Formula & Space group & Method & Remark & K0 [GPa] \\
\hline
AlNbO4 & P2/c & r²SCAN & - & 221 \\
monoclinic BaSr2La3N3O3 & Cm, monoclinic & GGA-PBEsol & doubtful: it relaxed to a cell whose proportions differ from the given one's by over 8% & 100 \\
monoclinic Ag2In2SSe3 & C2, monoclinic & GGA-PBEsol & - & 53 \\
orthorhombic Ta3Al5 & Cmmm, orthorhombic & GGA-PBEsol & - & 150 \\
rhombohedral Ba2ZnSi & R3m, rhombohedral & GGA-PBEsol & - & 22 \\
orthorhombic Ag3Cu & Pmm2, orthorhombic & PET-OMAD-S (machine-learned potential) & - & 123 \\
tetragonal ZnHfN2 & I4_1/amd, tetragonal & GGA-PBEsol & - & 192 \\
rhombohedral ZnAlAsSe & R3m, rhombohedral & PET-OMAD-S (machine-learned potential) & - & 65 \\
monoclinic Hf5InPt4 & C2/m, monoclinic & GGA-PBEsol & - & 141 \\
CaZnSn & F-43m & GGA-PBEsol & - & 50 \\
tetragonal Ta4Nb2Mo5W & I4/mmm, tetragonal & PET-OMat-S (machine-learned potential) & - & 221 \\
tetragonal BaZnAlSi2 & I-4m2, tetragonal & PET-MAD-S 1.6 (machine-learned potential) & - & 63 \\
SrCaAgP & F-43m & AM05 & - & 46 \\
hexagonal Zr2PtPdSi2 & P-6m2, hexagonal & GGA-PBEsol & - & 147 \\
Ti3WIr2 & P4/mmm & MACE-MPA-0 (machine-learned potential) & doubtful: the cell is unstable against strain in DFT & 206 \\
monoclinic LuScGa4S8 & C2/m, monoclinic & GGA-PBEsol & - & 74 \\
monoclinic CsNaIn2Br4 & P2/m, monoclinic & HSE & - & 14 \\
cubic Ca4Co & Pm-3m, cubic & PET-OMat-S (machine-learned potential) & - & 25 \\
trigonal WSn3S3Se5 & P3m1, trigonal & rVV10 & - & 37 \\
CoNi2Fe3 & C2/m & GGA-PBEsol & - & 192 \\
monoclinic Sr2AgAuO4 & C2/m, monoclinic & HSE & - & 89 \\
orthorhombic TiV2Si6 & C222, orthorhombic & PET-MAD-S 1.6 (machine-learned potential) & - & 161 \\
MgHg2Se3 & Cmc21 & PET-OMAD-S (machine-learned potential) & - & 48 \\
rhombohedral MgCdZn2O4 & R3m, rhombohedral & PET-MAD-S 1.6 (machine-learned potential) & - & 127 \\